First-principles data

the Er3Si5/N-terminated diamond(110) contact was studied in r2SCAN, where its interfacial energy γ equals 4.54 J/m^2.
Si→Sb substitution at the Ti5Si3(0001)/Si(111) junction interface (1.95 × 10¹⁴ atoms per square centimeter) was studied in HSE06 (remark: a lone dopant may differ; an idealized interface; the same calculation in r2SCAN failed its lab check), where its n-type SBH modulation by the interfacial dopant, relative to the undoped contact equals -0.25 eV.
the LaC2/GaN(000-1) contact was studied in r2SCAN with HSE06 band edges (remark: this method failed its lab check), where its n-SBH equals 0.47 eV and its p-SBH equals 2.68 eV.
Within r2SCAN with hybrid band edges, amorphous Ti0.6Ba0.4O1.6 on GaN (remark: a learned potential made the glass) is found to have a hole barrier height of 0.892 eV.
La2O3(0001) with a TiN(001) overlayer was studied in r2SCAN+rVV10, where its interfacial distance equals 2.10 Å.
Within dielectric-dependent PBE0, the Hf0.9Mg0.1O1.9/InSb interface (remark: a learned potential made the glass; this method failed its lab check) is found to have a calculated band-gap energy of the gate insulator of 5.992 eV.
Within r2SCAN, the AuCu/GaN(0001) contact is found to have an interfacial energy γ of 1.36 J/m^2.
Cmcm SrSn(010) grown on Pnma AlO2H(100) was studied in r2SCAN+rVV10 (remark: this method failed a lab check: work of separation), where its work of separation per unit area equals 0.66 J/m^2.
Within r2SCAN+rVV10, Pca21 HfO2(210) on P63/mmc Ti(0001) (remark: this method missed its lab check) is found to have a film ε_∞,zz (z along the surface normal) of 4.69.
Within r2SCAN+rVV10, P6_3/mmc Ti(0001) grown on Pnma CuSbS2(001) (remark: this method failed a lab check: work of separation) is found to have a work of separation per unit area of 3.44 J/m^2.
Pbcn V2C(110) on F-43m TiCoSb(110) was studied in r2SCAN+rVV10 (remark: this method failed a lab check: work of separation), where its work of separation per unit area equals 3.92 J/m^2.
Gd3Si5 on diamond(111) was studied in r2SCAN, where its interfacial energy γ equals 2.87 J/m^2.
Within r2SCAN, amorphous SiO2/largely crystalline HfO2 with a mixed oxide layer of 50% Al and 50% Dy (remark: a learned potential made the glass) is found to have a ΔV_T of -0.203 V, an additional thickness of 2.230 Å and an excess energy per cation over the crystalline oxide of 0.156 eV.
the I-42d ZnSnAs2(100)/F-43m InP(100) interface, coincidence cell 2 was studied in r2SCAN+rVV10 with dielectric-dependent hybrid r2SCAN band edges (remark: not checked against measurements), where its valence band offset (ZnSnAs2 relative to InP) equals 0.57 eV and its conduction band offset (ZnSnAs2 relative to InP) equals -0.34 eV.
Within r2SCAN, the NbSn2/AlN(000-1) contact is found to have an interfacial energy γ of 2.05 J/m^2.
Within HSE06 + spin-orbit coupling, the interface of In0.125Al0.625Ga0.25N with In0.125Al0.4375Ga0.4375N grown on GaN(0001) is found to have a conduction band offset (In0.125Al0.4375Ga0.4375N relative to In0.125Al0.625Ga0.25N) of -0.250 eV, a calculated E_g(In0.125Al0.625Ga0.25N) of 3.817 eV and a calculated E_g(In0.125Al0.4375Ga0.4375N) of 3.548 eV.
Si→C substitution at the Y3Si5(0001)/Si(111) junction interface (1.3 × 10¹⁴ atoms per square centimeter) was studied in r2SCAN (remark: another sort of site lies lower; an idealized interface; this method failed its lab check), where its site energy when replacing silicon in the second atomic layer of Y3Si5, with the main interface site taken as zero equals 0.54 eV, its energy for Si-site substitution in the Y3Si5 interior with respect to the main interfacial site equals 0.57 eV and its energy of an interstitial in bulk Y3Si5 relative to the main interface site equals 0.23 eV.
Within r2SCAN+rVV10, P6_3/mmc AuSn(10-10) grown on Pmc2_1 InGaN2(010) [wurtzite (10-10)] (remark: this method failed a lab check: work of separation) is found to have a work of separation per unit area of 1.82 J/m^2.
Within dielectric-dependent PBE0, the La0.6Zr0.4O1.7/Si interface (remark: a learned potential made the glass; this method failed its lab check) is found to have a calculated band-gap energy of the gate insulator of 5.550 eV.
Within dielectric-dependent PBE0, the SiO2/Ga2AsSb interface (remark: a learned potential made the glass; this method failed its lab check) is found to have a calculated band-gap energy of the gate insulator of 9.830 eV.
the TaNi2/Si(100) contact was studied in r2SCAN, where its interfacial energy γ equals -0.07 J/m^2.
Within r2SCAN+rVV10, Fm-3m ZrO2(110) grown on Im-3m Mo(110) (remark: this method missed its lab check) is found to have a film ε_∞,zz (z along the surface normal) of 5.33.
P63/mmc Nb2AlC(0001) on Fm-3m CaF2(110) was studied in r2SCAN+rVV10, where its shortest interfacial contact distance equals 2.26 Å and its interfacial dipole shift equals 2.64 eV.
Within r2SCAN, the Ge0.7Hf0.3O2/GaN interface (remark: a learned potential made the glass) is found to have a density of the dielectric of 4.698 g/cm^3 and a high-frequency dielectric constant of the insulator of 2.821.